DFT results

formula	space group	system	theory	average volume per atom [Å³ per atom]
ordered In₀.₅Ga₀.₅Sb	P1, #1	ordering with Cm symmetry, 58% of pairs unlike	DFT-LDA	31.0